Calculated properties

amorphous HfO2 with 6.7 OH groups/nm², surface Hf atom (bonded to 6 O and H; 3.3 Å below the adsorbate-free surface's top heavy atom) beside intact adsorbed SiHMe3, coverage 0.84 per nm² by r²SCAN ΔSCF on r²SCAN+rVV10 geometries (remark: its lab check passed, but had no case like this; one small patch, and a learned potential made the glass; less sure for a transition metal in a compound) → core-level Hf 4f7/2 binding-energy shift (relative to the substrate's own line) 0.21 eV, initial-state part of the Hf 4f7/2 shift (relative to the substrate's own line) 0.17 eV, final-state (screening) part of the Hf 4f7/2 shift (relative to the substrate's own line) 0.04 eV